{"formula": "CrPuS3", "sg": "Pnma", "xc": "r2SCAN meta-GGA", "mean voltage with Li down to 0.05 V [V]": 0.93, "capacity for Li down to 0.05 V [mAh/g]": 410, "change of volume with Li down to 0.05 V [%]": 88}
{"formula": "inverse spinel ferrous orthotitanate", "sg": "No. 74", "xc": "r2SCAN+rVV10", "mean voltage with Li down to 0.05 V [V]": 1.09, "capacity for Li down to 0.05 V [mAh/g]": 959, "change of volume with Li down to 0.05 V [%]": 79}
{"formula": "LiCrSnO₄ (lithium chromium tin oxide)", "sg": "No. 74", "case": "metal: Li, role: anode", "xc": "r2SCAN meta-GGA", "mean voltage with Li down to 0.05 V [V]": 0.94, "capacity for Li down to 0.05 V [mAh/g]": 1220, "change of volume with Li down to 0.05 V [%]": 153}
{"formula": "FeOCl", "sg": "Pmmn", "xc": "r2SCAN+rVV10", "mean voltage with Li down to 0.05 V [V]": 1.95, "capacity for Li down to 0.05 V [mAh/g]": 749, "change of volume with Li down to 0.05 V [%]": 41}
{"formula": "uranyl selenite", "sg": "No. 11", "xc": "r2SCAN+rVV10", "mean voltage with Li down to 0.05 V [V]": 1.56, "capacity for Li down to 0.05 V [mAh/g]": 810, "change of volume with Li down to 0.05 V [%]": 84}
{"formula": "Ca₄Mn₃O₇ (calcium manganese oxide)", "sg": "No. 146", "case": "metal: Li, role: anode", "xc": "r2SCAN+U", "mean voltage with Li down to 0.05 V [V]": 1.08, "capacity for Li down to 0.05 V [mAh/g]": 368, "change of volume with Li down to 0.05 V [%]": 29}
{"formula": "LaScS₃ (lanthanum scandium sulfide)", "sg": "No. 62", "xc": "r2SCAN+rVV10", "mean voltage with Li down to 0.05 V [V]": 0.48, "capacity for Li down to 0.05 V [mAh/g]": 383, "change of volume with Li down to 0.05 V [%]": 47}
{"formula": "TaNbO₅ (tantalum niobium oxide)", "sg": "No. 9", "xc": "r2SCAN+rVV10", "mean voltage with Li down to 0.05 V [V]": 0.89, "capacity for Li down to 0.05 V [mAh/g]": 757, "change of volume with Li down to 0.05 V [%]": 86}
{"formula": "Cr₃Zr₄S₈ (chromium zirconium sulfide)", "sg": "No. 164", "xc": "r2SCAN meta-GGA", "mean voltage with Li down to 0.05 V [V]": 0.88, "capacity for Li down to 0.05 V [mAh/g]": 552, "change of volume with Li down to 0.05 V [%]": 85}
{"formula": "Li2MgF4", "sg": "P4122", "case": "metal: Li, role: anode", "xc": "r2SCAN meta-GGA", "mean voltage with Li down to 0.05 V [V]": 0.51, "capacity for Li down to 0.05 V [mAh/g]": 587, "change of volume with Li down to 0.05 V [%]": 35}
{"formula": "wulfenite (PbMoO4)", "sg": "I41/a", "case": "metal: Li, role: anode", "xc": "r2SCAN+rVV10", "mean voltage with Li down to 0.05 V [V]": 1.17, "capacity for Li down to 0.05 V [mAh/g]": 858, "change of volume with Li down to 0.05 V [%]": 129}
{"formula": "PaUO₅ (protactinium uranium oxide)", "sg": "No. 51", "xc": "r2SCAN+rVV10", "mean voltage with Li down to 0.05 V [V]": 0.43, "capacity for Li down to 0.05 V [mAh/g]": 488, "change of volume with Li down to 0.05 V [%]": 45}
{"formula": "brannerite UTi₂O₆", "xc": "r2SCAN meta-GGA", "mean voltage with Li down to 0.05 V [V]": 0.44, "capacity for Li down to 0.05 V [mAh/g]": 686, "change of volume with Li down to 0.05 V [%]": 65}
{"formula": "trirutile Ta₂VO₆", "xc": "r2SCAN+rVV10", "mean voltage with Li down to 0.05 V [V]": 0.76, "capacity for Li down to 0.05 V [mAh/g]": 632, "change of volume with Li down to 0.05 V [%]": 86}
{"formula": "Pa2VO6", "sg": "C2/m", "case": "metal: Li, role: anode", "xc": "r2SCAN meta-GGA", "mean voltage with Li down to 0.05 V [V]": 0.35, "capacity for Li down to 0.05 V [mAh/g]": 528, "change of volume with Li down to 0.05 V [%]": 84}
{"formula": "UTiO₅ (uranium titanium oxide)", "sg": "No. 15", "xc": "r2SCAN+rVV10", "mean voltage with Li down to 0.05 V [V]": 0.73, "capacity for Li down to 0.05 V [mAh/g]": 708, "change of volume with Li down to 0.05 V [%]": 67}